DFT results

We ran ωB97X-D3(BJ) on gaseous GeH2(OMe)2⁻ (doublet, anion of: dimethoxygermane) (remark: the ion is at best metastable) and found that its Hirshfeld spin population on each methoxo ligand is 0.18.